First-principles data

formula & symmetry & system & method & remark & formation energy of H⁺ at hydrogen's donor level [eV] \\
\hline
tetragonal DyNbO$_{4}$ & I4$_{1}$/a, tetragonal & hydrogen interstitial defect & derived from HSE06, and from the study of a defect (r2SCAN, against HSE06's band edges) & 4f levels left out & 2.21 \\
alpha-Cs$_{2}$MoO$_{4}$ & - & hydrogen interstitial defect & derived from HSE06, and from the study of a defect (r2SCAN, against HSE06's band edges) & - & 2.07 \\
monoclinic Dy$_{2}$O$_{3}$ & C2/m, monoclinic & hydrogen interstitial defect & derived from HSE06, and from the study of a defect (r2SCAN, against HSE06's band edges) & 4f levels left out & 1.74 \\
monoclinic RbZn$_{4}$(BO$_{3}$)$_{3}$ & P2/c, monoclinic & hydrogen interstitial defect & derived from HSE06, and from the study of a defect (r2SCAN, against HSE06's band edges) & - & 1.78 \\